Computed values

formula & symmetry & system & functional & remark & result \\
\hline
Ru(CO)4* → Ru(CO)3* + CO* on Ru(0001) & - & - & optB88-vdW//rev-vdW-DF2 & the same calculation in rev-vdW-DF2 missed its lab check; a ligand is bound by another atom than usual; it probably has a faster way to split; an earlier saddle may be higher & activation barrier from the adsorbed reactant 0.10 eV \\
the aqueous cleavage of the Si-O bond of SiF3-OHf(OH)3 (a cluster model of a silicate of Hf) by OH⁻ & - & 3 further explicit waters, etchant at 1 mol/L, associative path & LC-ωPBE-D3(BJ)/SMD//B3LYP-D4 & this method missed its lab check; includes the metal's uptake of water; the metal may hold too few waters; forms with a further bridge, which can be much lower, were left out & Gibbs energy of the third intermediate relative to the separated reactants (adduct, 25 °C) -91.0 kJ/mol; Gibbs energy of the fourth transition state relative to the separated reactants (Si-O breaks, 25 °C) -54.2 kJ/mol; Gibbs energy of the product complex relative to the separated reactants (25 °C) -83.7 kJ/mol \\
Ir self-diffusion along the coincidence interface of Ir(111) with Ti-terminated TiN(111) & - & 16:13 surface unit cells, twist angle 13.9°, in-plane strain in TiN of 0.8% and 0.8% & GGA-PBEsol & the same calculation in r2SCAN missed its lab check; an idealized interface; metastable, as the host can rebuild around the defect & migration barrier of the Ir vacancy (along [-101]) 2.36 eV; migration barrier of the Ir vacancy (along [1-21]) 2.36 eV \\
ordered Ga0.875Al0.125As & F-43m & Ca-for-Ga substitution, ordered alloy, 24g, As×4 at 2.46 Å on average & DD-RSH-CAM & - & distance from the Ca atom to its nearest neighbour, As (charge 0) 2.72 Å; displacement of the Ca atom from the lattice site (charge 0) 0.55 Å; distance from the Ca atom to its nearest neighbour, As (charge -1) 2.69 Å; displacement of the Ca atom from the lattice site (charge -1) 0.08 Å \\
gaseous Ru(CH2CHCH2)2(SiH2Cl)Cl & - & - & ωB97X-D3(BJ) & a species has a lower, rearranged form & dipole moment 4.55 D \\
amorphous SiO2 with 4.1 F per nm² & - & etch step (*O)2SiF2 + FNO(g) → (*O)SiF3 + *ONO (FNO breaking the Si-O back bond; once the site has reacted with 1 HF), at the Si that starts bonded to F at 1.56, F at 1.57, O at 1.60 and O at 1.60 Å, whose 1.60 Å bond breaks, 1.45 nm² cell & HSE06-D3(BJ)//r2SCAN+rVV10 & one edge is a state of the slab's back; one patch of a glass that a learned potential made; one site of one small amorphous model; the surface is metastable, as it has a lower form & calculated gap of the thin slab with its surface states (before the step) 7.67 eV; highest occupied level of the slab (before the step, relative to vacuum) -9.83 eV; lowest unoccupied level of the slab (before the step, relative to vacuum) -2.16 eV; calculated gap of the thin slab with its surface states (with the products adsorbed) 4.79 eV \\
tungsten mononitride & Pm-3m & oxygen trapped by the nitrogen vacancy, O coordinated by 4 W & r2SCAN meta-GGA & - & shortest O-W distance 2.12 Å; distance of O from the nearest ideal N site (a vacated one) 0.00 Å \\
otherwise H-covered Ge(001)-2×1 & - & band of the symmetric Ge-B stretch of BH2 bonded to two Ge (one mode per cell) at the reacting site after the step B2H6(g) → BH3* + BH3(g) (at the two atoms of one dimer (bare Ge and bare Ge)), 2.6 nm² cell & r2SCAN+rVV10 & not checked against measurements; the product may have lower forms & infrared intensity (per cell, field normal to the surface) 0.8 km/mol \\
SiO2/Si0.75Ge0.25(110) strained to Si & - & O atom (bonded to 1 P at 1.61 Å and 1 Si at 1.63 Å with an angle of 152°; bonded to the added P; 1.8 Å into the amorphous SiO2 from the interface) at a Si dangling bond (backed by two O and one Si) with P in place of the Si (charge 0; 1.5 Å into the amorphous SiO2 from the interface) in a stack & r2SCAN ΔSCF on HSE06 geometries & atoms' shifts narrowly missed their lab check; one small model of the interface & core-level O 1s binding-energy shift (relative to the same atom without the defect) 0.14 eV \\
amorphous InGaZnO4 & - & reaction Ga-O + CH3OH → Ga-OCH3 + H-O of one molecule with one Ga-O bond, at one 1.84 Å bond picked for a low product, with the attacked Ga bonded to 4 O, and the leaving O to 2 Ga and 1 Zn at angles of 111° and 123° to the bond, at the transition state & r2SCAN+rVV10 & a learned potential made the glass; other bonds change too & distance from the attacked Ga to the leaving O 1.94 Å; distance from the attacked Ga to the molecule's O 2.56 Å; distance from the molecule's O to the transferred H 1.02 Å; distance from the leaving O to the transferred H 1.44 Å \\
the aqueous cleavage of the Si-O bond of Si(CH3)(OH)2-OSiH3 (a cluster model of a low-k organosilicate) by OH⁻ & - & no further explicit waters, etchant at 1 mol/L, associative path & ωB97M-V/C-PCM//B3LYP-D4 & this method missed its lab check; with so few waters the barrier may be far off & Gibbs energy barrier at 25 °C (largest rise from the reactants or any minimum reached first) 53.2 kJ/mol; log10 of the Eyring rate per bond in s⁻¹ (25 °C, 1 mol/L of etchant) 3.5 \\
amorphous oxide with a metal composition of In:Ga:Zn = 3:2:1 & - & In atom (bonded to 5 O; 3.47 Å from the defect) at interstitial H (charge +1; as a hydroxyl; nearest metals Ga at 2.2 Å, Ga at 2.4 Å, Zn at 2.5 Å, In at 3.0 Å and In at 3.0 Å) & r2SCAN meta-GGA & such values missed their lab check, which had only other elements; a learned potential made the glass; the sign means little, as η is near 1 & quadrupole coupling C_Q of ¹¹⁵In 190 MHz; field-gradient asymmetry η 0.95 \\
HCHO on (CH3)3CN/Mo(110) at a precoverage of 2.9 (CH3)3CN/nm² & - & 1.75 nm² of surface per periodic cell & RPBE//rev-vdW-DF2 & the same calculation in rev-vdW-DF2 missed its lab check on clean surfaces; the clean surface's cell may differ in width & change in adsorption energy from the clean surface (positive if weaker) 0.49 eV \\
the reaction H2* + Cl* → HCl* + H* on Al-terminated γ-TiAl(110) precovered with 11.0 Cl per nm² & - & 1.37 nm² cell & r2SCAN+rVV10//rev-vdW-DF2 & the same calculation in rev-vdW-DF2 missed its lab check on clean surfaces' barriers; the surface itself rearranges; the layer rearranges into a lower form than its reference; the layer has a lower arrangement that the search missed; the barrier may be too high, as the path starts above the reactants' lowest state; may include a further rebuilding of the surface; the layer is metastable; the slab's lower magnetic state isn't used & activation barrier from the separately adsorbed reactants 3.01 eV \\
bare monoclinic-phase HfO2(-111) & - & reaction SiMe3(NHSiMe3) → SiMe3* + NHSiMe3* (dissociative adsorption), calculated in a cell of 1.31 square nanometers & rev-vdW-DF2//r2SCAN+rVV10 & r2SCAN+rVV10 missed its lab check on barriers & activation barrier (from the adsorbed state) 0.50 eV; transition-state energy (relative to the separated reactants) -0.74 eV; reverse barrier 1.19 eV; overall barrier (largest rise from any state to a later one) 0.50 eV \\
ditantalum nitride & P-3m1 & suspended (10-10)-oriented film, 0.44 nm in thickness,, 5 atomic layers, symmetric Ta termination, as-cut d12 = 0.89 Å to the subsurface Ta layer, T = 300 K, I ∥ [1-210] & r2SCAN meta-GGA & not checked against measurements & ballistic conductance per width 6.61 G₀/nm; ballistic conductance per cross-sectional area 1.15 ×10¹⁵ S/m²; ratio to the bulk's ballistic conductance per area 1.64; ratio to the bulk's conductivity (at the same constant relaxation time) 1.16 \\